r²SCAN predicts that a (100)-oriented A15 Nb3Ir surface (top layer half a plane of Nb, then Nb2Ir) has a mean in-plane tensile surface stress of 3.0 N/m.

r²SCAN predicts that a vacancy of Ga next to interstitial H in InGaZnO4 (P2/m) (an ordered alloy) has a metastable transition level ε(2−/−) measured from the VBM of 0.71 eV.